Computed values

Compound; Symmetry; System; Theory; Remark; E_vac − E_CBM [eV]
rhombohedral BiSbSeTe2; R3m; two-dimensional (2D) nanosheet, 1 layer; PBE+D3(BJ); doubtful; 4.33
PtTeSe; -; sheet; LDA; doubtful; 4.09
InGa2P3; Imm2; (010) surface, 11.8 Å film; PBEsol; -; 4.47
orthorhombic GaAl2P3; Imm2; (100) surface, 7.7 Å film; r2SCAN; -; 4.29